r2SCAN run on Ni₂ZrY (Pmn2₁) finished: density = 6.79 g/cm³, energy above competing phases = 11 meV/atom, cohesive energy = 5.18 eV/atom, states at Fermi level = 0.86 per eV per atom
PBE run on Ir₃ThB₂ (P6/mmm) finished: density = 16.33 g/cm³, energy above competing phases = -13 meV/atom, cohesive energy = 7.49 eV/atom, states at Fermi level = 0.39 per eV per atom
r2SCAN+rVV10 run on La₃AsS₃ (P222₁) finished: density = 5.67 g/cm³, cohesive energy = 5.92 eV/atom
r2SCAN run on Ba2Zn (I4/mmm) finished: density = 4.30 g/cm³, energy above competing phases = -16 meV/atom, cohesive energy = 2.00 eV/atom, states at Fermi level = 1.10 per eV per atom
PBE run on LaYSiCl (P3m1) finished: density = 4.39 g/cm³, energy above competing phases = 205 meV/atom, cohesive energy = 4.72 eV/atom, states at Fermi level = 0.58 per eV per atom
r2SCAN run on Rh₆CeSi₄ (P6̄m2) finished: density = 9.05 g/cm³, energy above competing phases = -44 meV/atom, cohesive energy = 6.06 eV/atom, states at Fermi level = 0.37 per eV per atom
rev-vdW-DF2 run on HfCu₂Br₆ (C2/m) finished: density = 5.23 g/cm³, energy above competing phases = 8 meV/atom
HSE06+D3 run on Hg4Se3S5O28 (P1) finished: density = 4.48 g/cm³, energy above competing phases = 66 meV/atom
r2SCAN+rVV10 run on ZrLi₂I₆ (R3̄) finished: density = 4.71 g/cm³, energy above competing phases = -22 meV/atom, cohesive energy = 3.21 eV/atom
r2SCAN run on LiTiO(PO4) (P21/c) finished: density = 3.13 g/cm³, energy above competing phases = 23 meV/atom, cohesive energy = 5.80 eV/atom
r2SCAN+rVV10 run on ZnAg₂SiO₄ (I4̄) finished: density = 6.08 g/cm³, energy above competing phases = 8 meV/atom, cohesive energy = 4.66 eV/atom
r2SCAN run on Cu₁₆Hf₈Si₁₆H (Cm), spin-unpolarized finished: density = 8.50 g/cm³, cohesive energy = 4.99 eV/atom, states at Fermi level = 0.275 per eV per atom
r2SCAN run on Hf₃GeO₈ (I4̄2m) finished: density = 9.42 g/cm³, energy above competing phases = 12 meV/atom, cohesive energy = 7.11 eV/atom
r2SCAN+rVV10 run on Be2Al3As3I4 (C2221) finished: density = 4.23 g/cm³, energy above competing phases = 32 meV/atom, cohesive energy = 3.43 eV/atom
r2SCAN run on CdNi₂Mg₂Gd₂ (Cmmm) finished: density = 6.66 g/cm³, energy above competing phases = 24 meV/atom, cohesive energy = 3.38 eV/atom, states at Fermi level = 0.52 per eV per atom
r2SCAN run on EuF2 (Fm-3m) finished: density = 6.44 g/cm³, energy above competing phases = -79 meV/atom, cohesive energy = 5.40 eV/atom [experiment: density = 6.495 g/cm³ (cubic)]